compound & system & theory & remark & energy change on moving the solute from a substitutional site in bulk Cu to the free-surface site where cleavage leaves it [eV] \\
\hline
Br-doped Cu Σ5 (310)[001] symmetric tilt grain boundary (fcc) & one solute per 0.81 nm² of boundary area & r2SCAN meta-GGA & not checked against measurements & -4.44 \\